Within ωB97M-V//ωB97X-D3(BJ), gaseous TiMeCl (name: chloro(methyl)titanium) (remark: not checked against measurements) is found to have an ionisation energy (vertical) of 7.60 eV, an adiabatic ionization potential of 7.36 eV and a vertical electron affinity of 0.83 eV.

Within ωB97M-V//ωB97X-D3(BJ), gaseous TiEtCl (name: chloro(ethyl)titanium) (remark: not checked against measurements; not a one-electron transition, so may not be a spectrum's first strong band) is found to have an ionisation energy (vertical) of 7.08 eV.

gaseous ZrMeF (name: fluoro(methyl)zirconium) was studied in PBE0-D3(BJ)//ωB97X-D3(BJ) (remark: not checked against measurements; a ground state's spin is unsure), where its ionisation energy (vertical) equals 6.87 eV, its adiabatic ionization potential equals 6.66 eV, its vertical electron affinity equals 0.69 eV and its adiabatic EA equals 0.73 eV.

gaseous GaHEt (name: ethylhydridogallium) was studied in B2GP-PLYP-D3(BJ)//ωB97X-D3(BJ) (remark: not checked against measurements), where its ionisation energy (vertical) equals 7.26 eV, its adiabatic ionization potential equals 6.28 eV, its vertical electron affinity equals 0.58 eV, its adiabatic EA equals 1.00 eV and its negative-ion vertical detachment energy equals 1.31 eV.

gaseous GaMe3(OMe2) (name: (dimethyl ether)trimethylgallium) was studied in PBE0-D3(BJ)//ωB97X-D3(BJ) (remark: not checked against measurements), where its ionisation energy (vertical) equals 8.64 eV and its adiabatic ionization potential equals 7.64 eV.

gaseous RhI (name: rhodium monoiodide) was studied in ωB97M-V//ωB97X-D3(BJ) (remark: not checked against measurements; includes a large, rough spin-orbit shift), where its ionisation energy (vertical) equals 8.27 eV.

gaseous AsCl2(NHtBu) (name: (tert-butylamino)dichloroarsine) was studied in PBE0-D3(BJ)//ωB97X-D3(BJ) (remark: not checked against measurements), where its ionisation energy (vertical) equals 9.12 eV, its adiabatic EA equals 1.36 eV and its negative-ion vertical detachment energy equals 2.97 eV.

Within r2SCAN-D4//ωB97X-D3(BJ), gaseous Ti(OH) (name: hydroxotitanium) (remark: not checked against measurements; a ground state's spin is unsure) is found to have an ionisation energy (vertical) of 6.63 eV, a vertical electron affinity of 0.54 eV and an adiabatic EA of 0.58 eV.